{"compound": "monoclinic Ag3LiO6Si2", "space_group": "P21", "method": "r2SCAN+rVV10", "mean atomic volume [Å^3/atom]": 12.6}